DFT results

crystal & method & interface energy per unit area [J/m²] \\
\hline
ScRh3/ZnSe(110) stack & r²SCAN & -0.08 \\